Calculated properties

| formula | case | theory | remark | binding energy (positive if bound) relative to 2 separate atoms of interstitial F 5.5 Å into the amorphous HfO2 (Fermi level at the VBM of amorphous InGaZnO4) [eV] | binding energy (positive if bound) relative to 2 separate atoms of interstitial F 5.5 Å into the amorphous HfO2 (Fermi level at mid-gap of amorphous InGaZnO4) [eV] |
|---|---|---|---|---|---|
| an O vacancy with added 2 F near the interface of amorphous HfO2 on amorphous InGaZnO4 | 0.0 Å into the amorphous HfO2 from interface 1 | r2SCAN | one site in one model; includes a wider rearrangement of the stack; a lower structure may be missing; not checked against measurements | 2.67 | 1.16 |